formula	space group	functional	nearest-neighbour spacing d(P–P) [Å]	shortest La–P distance [Å]
La2P3	R-3m	r²SCAN	2.44	3.02